Calculated properties

formula; symmetry; system; functional; remark; mean electron effective mass [electron masses]
Sc8Se6Te5S; Pm; -; rev-vdW-DF2; doubtful; 0.56
Ga3AlIn2N6; #6; -; r2SCAN; -; 0.15
B6P; #166; -; r2SCAN; -; 0.36
Ga3In5Te4Se4; #8; two-dimensional crystal, N = 2 layers; HSE06+D3(BJ); -; 0.29